crystal, symmetry, method, result
Mg4GaSn5, P4/mmm, r2SCAN, nearest neighbours (Ga–Sn) 3.11 Å; nearest neighbours (Mg–Sn) 3.16 Å
weberite-type Ag2MgCrF7, Imma, r²SCAN+U, nearest neighbours (Cr–F) 1.91 Å; nearest neighbours (Mg–F) 1.95 Å; nearest neighbours (Ag–F) 2.36 Å
Ti6RhSn2, P-62m, r2SCAN, nearest neighbours (Ti–Rh) 2.51 Å; nearest neighbours (Ti–Sn) 2.85 Å
Ba4RhO2, Cmcm, r²SCAN+rVV10, nearest neighbours (Ba–O) 2.53 Å; nearest neighbours (Ba–Rh) 3.00 Å